According to r²SCAN, BaYAgO3 (P21/m, #11) has an electron Frohlich coupling of 2.36, an electron polaron binding of 122 meV, an electron polaron mass of 1.2 m_e and a mean longitudinal polar phonon of 50 meV. According to r2SCAN + spin-orbit coupling, p-type carriers in TmAuSn (F-43m, #216) (remark: The undoped crystal's own electrons and holes change the coefficient by 10 μV/K or more up to 10²⁰ per cm³ at 300 K, up to 10²⁰ at 600 K and up to 10²⁰ at 900 K, and the second set's often at heavier doping and lower temperature too. Those values, of which some even have their sign reversed, hang on the overlap, and on giving electrons and holes the same relaxation time. r2SCAN can close a real gap. In the DFT code and without spin-orbit coupling, HSE06 gives these bands a gap of 0.19 eV) has a highest power factor over relaxation time (300 K) of 3.5 ×10¹⁰ W/(m K² s), a highest power factor over relaxation time (600 K) of 11 ×10¹⁰ W/(m K² s) and a highest power factor over relaxation time (900 K) of 24 ×10¹⁰ W/(m K² s). According to HSE, W 4f7/2 core electrons in scheelite calcium wolframate has a binding energy from the valence band top of 32.07 eV. According to r²SCAN, YCuW2O8 (P2/c) (at 300 K) has a lattice thermal conductivity of 1.6 W/(m K), an isotopically pure lattice thermal conductivity of 1.6 W/(m K), a lattice thermal conductivity in 100 nm grains of 1.4 W/(m K), a lattice thermal diffusivity of 0.61 mm²/s, an isochoric heat capacity of 2.58 MJ/(m³ K) and a heat capacity weighted anharmonic linewidth percent of frequency of 4.6. According to HSE06 + spin-orbit coupling, electron transport in CuGaOS (P21/c, #14) has a Seebeck coefficient at 300 K (doping 1e+18 per cm³) of -307 μV/K, a Seebeck coefficient at 300 K (doping 1e+19 per cm³) of -131 μV/K and a Seebeck coefficient at 300 K (doping 1e+20 per cm³) of -36 μV/K. According to r2SCAN and HSE06, Sm3MnAlS7 (P63, #173) has an elastic constant (C11) of 114 GPa, an elastic constant (C12) of 35.9 GPa, an elastic constant (C13) of 48.1 GPa, an elastic constant (C33) of 85.2 GPa and an elastic constant (C44) of 41.4 GPa. At the r2SCAN and r2SCAN+rVV10 level, Cd4Te3Se (R3m, #160) shows a highest polar longitudinal frequency of 192 cm-1. At the r2SCAN+U and HSE06 level, Cu2FeF9 (P-3m1) shows a strongest infrared line of 559 cm-1, a strongest infrared line's intensity of 3300 km/mol, a total infrared intensity of 6116 km/mol and a highest polar longitudinal frequency of 686 cm-1. At the r²SCAN level, perovskite CaTcO3 (at 600 K) shows a lattice thermal conductivity (a) of 4.5 W/(m K), a lattice thermal conductivity (b) of 4.4 W/(m K) and a lattice thermal conductivity (c) of 4.5 W/(m K). According to r2SCAN+rVV10, ZnInGaSe3S (P1, #1) (at 600 K) has a median free path (heat carriers) of 47 nm, a median speed (heat carriers) of 2.1 km/s and a median lifetime (heat carriers) of 19 ps. At the r2SCAN+U level, ZnCoF4 (P21/c, #14) (at 300 K) shows a lattice thermal conductivity within one 100 nm grain (a) of 6.0 W/(m K), a lattice thermal conductivity within one 100 nm grain (b) of 5.3 W/(m K) and a lattice thermal conductivity within one 100 nm grain (c) of 6.3 W/(m K). At the r2SCAN+rVV10 level, AgSc5Se8 (F-43m) shows a rms displacement along one axis at 298 K (Ag) of 0.131 Å, a rms displacement along one axis at 298 K (Sc) of 0.110 Å and a rms displacement along one axis at 298 K (Se) of 0.108 Å.